Computed values

| Compound | Symmetry | Case | Method | Electron affinity [eV] | lab value |
|---|---|---|---|---|---|
| Cs<sub>3</sub>YF<sub>6</sub> | I4/mmm | (110) surface, a half layer of Cs termination above 2 F, from the bulk band edges | hybrid DFT (HSE06) | 0.00 | - |
| Na<sub>2</sub>ZrGe<sub>2</sub>O<sub>7</sub> | P-1 | (1-10) surface, O termination above O, from the bulk band edges | DFT (r2SCAN) | 1.89 | - |
| Ba<sub>2</sub>TiSe<sub>4</sub> | P2<sub>1</sub>/m | (010) surface, Se termination above Ba<sub>2</sub>TiSe<sub>2</sub>, from the bulk band edges | hybrid DFT (HSE06) | 3.41 | - |
| zincblende BeSe | - | (211) surface, a half layer of BeSe termination above BeSe, from the bulk band edges | hybrid DFT (HSE06) | 2.67 | - |
| CdI2-type VI<sub>2</sub> | - | (01-13) surface, I termination above V, from the bulk band edges | r2SCAN+U+rVV10 | 2.77 | - |
| BaMoOF<sub>4</sub> | Pbcm | (001) surface, F termination above BaMoF<sub>2</sub>, from the bulk band edges | r2SCAN+U | 4.39 | - |
| Mg<sub>3</sub>WO<sub>6</sub> | R-3 | (11-20) surface, O termination above Mg, from the bulk band edges | DFT (r2SCAN) | 3.45 | - |
| ZrP2S6 | P42/m | (101) surface, ending in 2 S over S, from the bulk band edges | hybrid DFT (HSE06) | 4.30 | - |
| δ-GaSe | - | (0001) surface, Se termination above Ga, from the bulk band edges | hybrid DFT (HSE06) | 3.63 | GaSe (phase not stated): electron affinity = 3.35 eV |
| β-BaMo<sub>2</sub>TeO<sub>9</sub> | - | (001) surface, Ba termination above O, from the bulk band edges | DFT (r2SCAN) | 2.70 | - |
| CaCN<sub>2</sub> | R-3m | (01-12) surface, N termination above CaC, from the bulk band edges | DFT (r2SCAN) | 0.94 | - |
| LaYV<sub>2</sub>O<sub>8</sub> | I-4m2 | (101) surface, La termination above 2 O, from the bulk band edges | DFT (r2SCAN) | 1.88 | - |
| Li<sub>4</sub>TeO<sub>5</sub> | P-1 | (-121) surface, 0.5 O (out of Li<sub>4</sub>TeO<sub>5</sub>) termination above Li<sub>4</sub>TeO<sub>4.5</sub> (out of Li<sub>4</sub>TeO<sub>5</sub>) and Li<sub>4</sub>TeO<sub>5</sub>, from the bulk band edges | DFT (r2SCAN) | 3.90 | - |
| CrBr3 | R-3 | (0001) surface, ending in 3 Br over 2 Cr, from the bulk band edges | r2SCAN+U+rVV10 | 4.96 | - |
| Co(C<sub>4</sub>H<sub>6</sub>N<sub>8</sub>)(N<sub>3</sub>)<sub>2</sub> | P-1 | (001) surface, N termination above N, N and Co, from the bulk band edges | hybrid DFT (HSE06) | 3.74 | - |
| AlTiV<sub>2</sub>O<sub>6</sub> | R3 | (10-14) surface, O termination above 2 O, from the bulk band edges | hybrid DFT (HSE06) | 3.73 | - |
| CaMgP<sub>2</sub>O<sub>7</sub> | P-1 | (001) surface, 2 O termination above O, from the bulk band edges | DFT (r2SCAN) | 1.69 | - |
| NaBr·2H<sub>2</sub>O | P2<sub>1</sub>/c | (010) surface, H (out of HO) termination above O (out of HO) and H, from the bulk band edges | r2SCAN+rVV10 | 1.33 | - |
| K<sub>2</sub>GeAs<sub>2</sub> | Ibam | (110) surface, K termination above As, from the bulk band edges | hybrid DFT (HSE06) | 0.92 | - |
| CdZnSe2 | P3m1 | (11-20) surface, ending in CdZnSe2 over CdZnSe2, from the bulk band edges | r2SCAN+rVV10 | 4.57 | - |
| stannite Cu2ZnGeS4 | I-42m | (001) surface, ending in half a plane of Cu over 2 S, from the bulk band edges | DFT (r2SCAN) | 3.98 | - |
| SrAg<sub>2</sub>MnV<sub>2</sub>O<sub>8</sub> | C2/c | (10-2) surface, O termination above O, O and V, from the bulk band edges | hybrid DFT (HSE06) | 3.51 | - |
| CdSb<sub>2</sub> | Pna2<sub>1</sub> | (100) surface, CdSb termination above 2 Sb, from the bulk band edges | hybrid DFT (HSE06) | 3.49 | - |
| BaUTiO<sub>6</sub> | P2<sub>1</sub>/c | (100) surface, Ba termination above O, from the bulk band edges | DFT (r2SCAN) | 1.66 | - |